PBE gives TbMoFe11 intermetallic in No. 44 an enthalpy of formation of -0.01 eV/atom.
PBEsol gives ScBP2 in No. 38 an enthalpy of formation of -0.44 eV/atom.